DFT results

[PBEsol ΔSCF on r2SCAN+rVV10 geometries] hydroxylated rutile SnO2(110) with terminal OH groups at 4.7 per nm² and bridging OH groups at 4.7 per nm², C atom (in C4H10Ga; bonded to 2 H, C and Ga; one of 2 alike) of the adsorbed product of the step O-H* + GaEt3 → O-GaEt2* + C2H6, adsorption density 0.78 nm⁻² (remark: its lab check passed, but had no case like this; the product may have lower forms): E_B(C 1s) (adsorbate-free surface E_vac = 0, calibrated to one experimental line) = 288.71 eV
[LAK ΔSCF on r2SCAN geometries] a-InZnO (In:Zn = 1:1), metal atom (of those within 4 Å) whose 1s level changes most at interstitial H (charge +1) (remark: not checked against measurements; a learned potential made the glass; some sites aren't minima in HSE06; some sites include a lasting rearrangement of the glass): site-to-site variation (1σ) in the Zn 2p core-level shift across the 14 sites where the atom in question is Zn = 0.31 eV
[r2SCAN meta-GGA] ZnO (wurtzite), Be content 8.33% of cation sites, (0001) layer, +2% biaxial strain, one quasi-random Zn44Be4O48 structure, lowest polarization-inversion path found with no constraint on the path, 48 formula units (remark: not checked against measurements): energy barrier to polarisation reversal, ΔE_b = 50.2 meV per formula unit
[harmonic transition-state theory on optB88-vdW//rev-vdW-DF2] the reaction SiCl* → Cl* + Si* on Si-terminated NiSi2(111) precovered with 15.6 Si per nm², 1.15 nm² cell (remark: the same calculation in rev-vdW-DF2 missed its lab check on clean surfaces' barriers; the surface itself rearranges; the barrier may be too high, as the path starts above the reactants' lowest state): log10(k_f/s⁻¹) at 200 °C = 1.0, log10(k_f/s⁻¹) at 300 °C = 3.1, log10(k_f/s⁻¹) at 400 °C = 4.5, log10 of the reverse reaction rate per site in s⁻¹ at unit coverages and 300 °C = 4.6
[HSE06 hybrid DFT] Si on Ga's site with added H near the interface of Al2O3 on GaN(0001), at a depth of 3.5 Å in GaN, measured from interface 1 between its Ga face (0001) and Al2O3 (remark: one site in one model): net spin magnetic moment in charge state 0 = 0.00 μ_B
[r2SCAN meta-GGA] an O vacancy near the interface of orthorhombic HfO2(100) on amorphous SiO2, 3.0 Å into the amorphous SiO2 from interface 1, at a site bonded to 2 Si, Fermi level at the VBM of orthorhombic HfO2, against O2 molecules (remark: one site in one model; not checked against measurements): ΔH_f (q = +2) = 2.70 eV, ΔH_f (q = +1) = 4.50 eV, ΔH_f (q = 0) = 5.60 eV
[DFT (PBEsol)] S diffusion along the coincidence-site-lattice interface between Ir(111) and N-terminated WC-structured TaN(0001), lattices matched 16:13 by surface cells, in-plane rotation 13.9°, TaN lattice strained to fit by 2.7% and 2.7% (remark: the same calculation in r2SCAN missed its lab check; an idealized interface): activation energy Q for diffusion parallel to [-101], incl. any defect formation = 1.90 eV, activation energy Q for diffusion parallel to [1-21], incl. any defect formation = 1.90 eV, change in diffusion activation energy from bulk to boundary (direction of lowest activation energy) = -1.12 eV, Q_gb,min − Q_bulk + E_seg = -3.60 eV
[r2SCAN meta-GGA] interstitially incorporated Be in amorphous Ni50Ta50, initial guess: largest voids, structure relaxed, mean across sites (remark: this method missed its lab check; a learned potential made the glass; single hops understate the barrier to diffusion): lowest single-hop migration barrier = 1.27 eV
[r2SCAN+rVV10] a free-standing (110) film of 6 cation layers cut from rutile (P42/mnm) TiO2, 2×1 cell, bare, doped with 2 Lu for Ti and 1 O vacancy per 38 Å² cell, dopants in the second cation layer (remark: not checked against measurements): layer-resolved mean bond-vector change on doping, cation layer 1 from the dopant side = 0.22 angstrom, layer-resolved mean bond-vector change on doping, cation layer 2 from the dopant side = 1.04 angstrom, layer-resolved mean bond-vector change on doping, cation layer 3 from the dopant side = 0.19 angstrom, layer-resolved mean bond-vector change on doping, cation layer 4 from the dopant side = 0.05 angstrom, layer-resolved mean bond-vector change on doping, cation layer 5 from the dopant side = 0.01 angstrom, layer-resolved mean bond-vector change on doping, cation layer 6 from the dopant side = 0.01 angstrom
[r2SCAN on HSE06 geometries] cubic diamond (C), substitutional Be dopant next to a substitutional Si dopant, defect charge -1, electron spin 1/2, point symmetry close to C_3v: N↑ − N↓ summed over all Be atoms = 0.23 electrons, N↑ − N↓ summed over all C atoms = 0.48 electrons, N↑ − N↓ summed over all Si atoms = 0.29 electrons
[LAK ΔSCF on r2SCAN geometries] amorphous In-Ga-Zn oxide (In:Ga:Zn = 3:1:2), In atom (with a share of the trapped electrons; neighbours O at 2.13, 2.17, 2.23 and 2.39 Å; nearest metal Zn at 3.05 Å; 1.87 Å from the defect) at an O vacancy (charge 0; the missing O was bonded to 3 In; nearest metals In at 1.9 Å, In at 1.9 Å, In at 2.3 Å, Zn at 3.5 Å and Zn at 3.5 Å) (remark: not checked against measurements; a learned potential made the glass): In 3d core-level shift (CLS) from the mean In binding energy in the pristine film = -0.17 eV
[rev-vdW-DF2] cleavage of CH4* into CH3* and H* on Ru(10-15) with 7.4 CH3 per nm² preadsorbed, in-plane cell area 1.35 nm² (remark: this method missed its lab check on clean surfaces' barriers): activation energy (E_a) relative to the adsorbed reactant state = 1.03 eV, reverse reaction barrier with respect to separately adsorbed products = 0.50 eV, transition-state energy relative to the gas-phase reactant = 0.83 eV, TS energy shift, covered minus clean surface, gas-referenced = 0.63 eV